Computed values

compound & system & theory & remark & Hf-O bond length (min) [Å] & d$_{max}$(Hf–O) [Å] & bond length between surface Hf and adsorbate O [Å] \\
\hline
clean amorphous HfO$_{2}$ surface & surface Hf atom (bonded to 5 O, and to O of the adsorbate; 2.0 Å below the adsorbate-free surface's top heavy atom) beside intact adsorbed EtOH, coverage 0.84 × 10¹⁴ cm⁻² & r2SCAN+rVV10 & one small patch, and a learned potential made the glass; at best metastable, as a reacted form is lower & 1.97 & 2.18 & 2.14 \\